DFT results

[HSE06 on r2SCAN geometries] amorphous InGaZnO4, In atom (bonded to 6 O; 3.65 Å from the defect) at an O vacancy (charge 0; the missing O was bonded to 2 In and 1 Ga; nearest metals Ga at 1.7 Å, In at 1.9 Å, In at 2.7 Å, In at 3.5 Å and In at 3.6 Å) (remark: such values missed their lab check, which had only other elements; a learned potential made the glass): quadrupole coupling constant C_Q of ¹¹⁵In = 146 MHz